DFT results

DFT-r2SCAN predicts that the (001) surface of monteponite (CdO) (9.4 Å slab) has an average nearest-neighbor distance ⟨dNN⟩ of 2.344 Å, a z_max − z_min of the slab's atomic positions of 7.059 Å and a min. internuclear distance of 2.337 Å.

DFT-PBE predicts that NbMo2CN2 (P3m1, #156) has an average DOS within approximately ±0.4 eV of the Fermi level of 0.309 states/eV per atom.

DFT (LDA) predicts that the (0001) TiW2 surface (P-3m1, #164) (8.2 Å slab) has a work function of 3.81 eV.

DFT-HSE06 predicts that the (110) surface of chalcopyrite CuGaSe2 (I-42d) (8.0 Å film) has an ionization potential of 5.88 eV.

DFT-PBEsol gives the (0001) surface of AlP (R-3m) (13.2 Å film) a work function of 4.47 eV.

LAK gives SrPbS2O6 (Pm, #6) (remark: doubtful: it includes the strain energy of another functional's geometry) a PbSO3–SrSO3 mixing energy (P21/m endmembers as reference) of 0.926 meV atom⁻¹.

PBE0@PBE gives AlN (F-43m) a theoretical band gap Eg of 5.20 eV. Experimentally, it has a band gap of 5.4 eV (zincblende, 298 K).

DFT-PBE gives the (11-20) Pb3Sn2S4Se surface (R3m, #160) (8.5 Å slab) an ionization potential of 4.47 eV.